First-principles data

Calculations on hexagonal Ba4Ga5InSr in P-6m2 with DFT (r2SCAN) (remark: metallic, and in good metals electrons carry most of the heat) yield a bulk over shear modulus of 1.36, a longitudinal sound speed of 3.17 km/s, a transverse sound speed of 1.93 km/s, a mean sound speed of 2.14 km/s, a Debye temperature of 202 K and a minimum lattice thermal conductivity of 0.39 W/(m K).